{"formula": "the gas-phase ligand exchange NiH(tmeda)Cl + SiH4 → NiH2(tmeda) + SiH3Cl", "case": "tmeda: tetramethylethylenediamine", "xc": "ωB97X-D3(BJ)", "remark": "a ground state's spin is unsure", "reacting Ni-Cl bond length in reactant 1 [Å]": 2.23, "Mayer bond index for the Ni-Cl bond that reacts in the first reactant": 0.76, "Hirshfeld atomic charge on nickel in reactant 1 [e]": 0.18}
{"formula": "gas-phase dissociative electron attachment e⁻ + PMe2(NEtMe) → PMe2⁻ + NEtMe", "xc": "PBE0-D3(BJ)//ωB97X-D3(BJ)", "remark": "not checked against measurements", "thermochemical threshold at 0 K [eV]": 2.30}
{"formula": "amorphous oxide with a metal composition of In:Ga:Zn = 1:2:1", "case": "O atom (bonded to 1 In, 1 Ga and 2 Zn; 3.02 Å from the defect) at interstitial H (charge +1; as a hydroxyl; nearest metals In at 2.6 Å, Zn at 2.7 Å, In at 2.8 Å, Zn at 2.9 Å and In at 3.0 Å)", "xc": "LAK on r2SCAN geometries", "remark": "such values missed their lab check; a learned potential made the glass", "C_Q(¹⁷O) [MHz]": 3.28}
{"formula": "clean AlN(10-10)", "case": "reaction SiH2Cl2(g) → SiH2Cl* + Cl* (dissociative adsorption; SiH2Cl goes to the N atom and Cl to the Al atom) at two bonded surface atoms (bare Al and bare N), 1.23 nm² cell", "xc": "HSE06-D3(BJ)//r2SCAN+rVV10", "remark": "its k-points omit Γ, so the gap may be too wide; the path is probably at a poor site", "computed gap between the highest occupied and lowest unoccupied levels of the thin slab bearing the adsorbed products (surface states included) [eV]": 4.02}